DFT results

We ran PW6B95-D3(BJ)//ωB97X-D3(BJ) on the reactant complex (Mo(CO)5 + Si(OH)(NH2)3 → MoH(OSi(NH2)3)(CO)5, gas phase) (singlet; second reactant: a molecular model of a silanol on nitride; surface modeled: silicon nitride) (remark: not checked against measurements) and found that its enthalpy at 298 K relative to the separated reactants is -123.4 kJ/mol.
We ran ωB97M-V//ωB97X-D3(BJ) on an intermediate of the gas-phase ligand exchange GaF3 + Al(CH3)2Cl → GaClF2 + Al(CH3)2F (singlet, with both the old and the new bonds) (remark: not checked against measurements) and found that its enthalpy at 298 K relative to the separated reactants is -189.0 kJ/mol.
When the reactant complex of the gas-phase reaction Hf(N(CH3)2)4 + Si(OH)(NH2)3 → Hf(OSi(NH2)3)(N(CH3)2)3 + HN(CH3)2 (singlet; second reactant: a molecular model of a silanol on nitride; surface modeled: silicon nitride) is calculated with r²SCAN-D4//ωB97X-D3(BJ) (remark: not checked against measurements), the enthalpy at 298 K relative to the separated reactants is -63.9 kJ/mol.
When the initial complex formed between Ru(CO)3 and NH3 in the gas phase before the oxidative-addition step that yields RuH(NH2)(CO)3 (in the singlet electronic state) is calculated with r²SCAN-D4//ωB97X-D3(BJ) (remark: not checked against measurements), the enthalpy at 298 K relative to the separated reactants is -151.6 kJ/mol.
We ran PW6B95-D3(BJ)//ωB97X-D3(BJ) on the product complex of the vapor-phase ligand redistribution AlH(CH3)2 + SiCl4 → AlH(CH3)Cl + SiCl3CH3 (in the singlet electronic state) (remark: not checked against measurements) and found that its enthalpy at 298 K relative to the separated reactants is -133.2 kJ/mol.
We ran PBE0-D3(BJ)//ωB97X-D3(BJ) on the product complex of the vapor-phase ligand redistribution Ni(CH2CHCH2)2 + SiH2Cl2 → Ni(CH2CHCH2)Cl + SiH2ClCH2CHCH2 (in the singlet electronic state) (remark: not checked against measurements) and found that its enthalpy at 298 K relative to the separated reactants is -33.4 kJ/mol.
When the reactant complex of the gas-phase oxidative addition Rh(acac)(CO) + NH3 → RhH(acac)(NH2)(CO) (singlet; acac: acetylacetonate) is calculated with PBE0-D3(BJ)//ωB97X-D3(BJ) (remark: not checked against measurements), the enthalpy at 298 K relative to the separated reactants is -160.6 kJ/mol.
We ran ωB97M-V//ωB97X-D3(BJ) on the reactant complex (RC) for the insertion reaction MoCl4 + SiCl2 → Mo(SiCl3)Cl3 in the gas phase (S = 1) (remark: not checked against measurements) and found that its enthalpy at 298 K relative to the separated reactants is -36.3 kJ/mol.
We ran PW6B95-D3(BJ)//ωB97X-D3(BJ) on the MoF6···Si(NH2)(OSiH3)3 reactant complex on the gas-phase pathway to Mo(NH2)F5 + SiF(OSiH3)3 (singlet; second reactant: a molecular model of an amino group on oxide; surface modeled: silicon oxynitride) (remark: not checked against measurements) and found that its enthalpy at 298 K relative to the separated reactants is -54.3 kJ/mol.
When the post-reactive complex for Al(CH3)3 + SiF(OSiH3)3 → Al(CH3)2F + Si(CH3)(OSiH3)3 (gas phase) (singlet; second reactant: a molecular model of a fluoride; surface modeled: silica) is calculated with PW6B95-D3(BJ)//ωB97X-D3(BJ) (remark: not checked against measurements), the enthalpy at 298 K relative to the separated reactants is -146.0 kJ/mol.
We ran PBE0-D3(BJ)//ωB97X-D3(BJ) on the reactant complex (RC) for PtCl2(CO)2 + HN(CH3)2 → Pt(N(CH3)2)Cl(CO)2 + HCl (protolysis, gas phase) (in the singlet electronic state) (remark: not checked against measurements) and found that its enthalpy at 298 K relative to the separated reactants is -29.9 kJ/mol.
We ran ωB97M-V//ωB97X-D3(BJ) on the pre-reaction complex of the gas-phase ligand exchange TaF5 + Zn(C2H5)2 → Ta(C2H5)F4 + Zn(C2H5)F (in the singlet electronic state) (remark: not checked against measurements) and found that its enthalpy at 298 K relative to the separated reactants is -28.2 kJ/mol.
We ran PW6B95-D3(BJ)//ωB97X-D3(BJ) on the product complex of the vapor-phase ligand redistribution Al(CH3)2Cl + SiH2Cl2 → AlH(CH3)Cl + SiHCl2CH3 (in the singlet electronic state) (remark: not checked against measurements) and found that its enthalpy at 298 K relative to the separated reactants is -49.8 kJ/mol.
We ran PBE0-D3(BJ)//ωB97X-D3(BJ) on an intermediate of the gas-phase reaction SiCl(CH3)3 + Si(NH2)4 → Si(CH3)3(NH2) + SiCl(NH2)3 (singlet, whose only reacting bonds are the old Si-N and the new Si-N; second reactant: a molecular model of an amino group; surface modeled: silicon nitride) (remark: not checked against measurements) and found that its enthalpy at 298 K relative to the separated reactants is 0.8 kJ/mol.
When the reactant complex (RC) for the insertion reaction TiF4 + SiCl2 → Ti(SiCl2F)F3 in the gas phase (in the singlet electronic state) is calculated with PBE0-D3(BJ)//ωB97X-D3(BJ) (remark: not checked against measurements), the enthalpy at 298 K relative to the separated reactants is -35.5 kJ/mol.
We ran r²SCAN-D4//ωB97X-D3(BJ) on the reactant complex of the gas-phase ligand exchange Ru(C2H5)Cp(CO)2 + AlCl3 → Ru(C2H5)Cl(CO)2 + AlCpCl2 (in the singlet electronic state) (remark: not checked against measurements) and found that its enthalpy at 298 K relative to the separated reactants is -52.0 kJ/mol.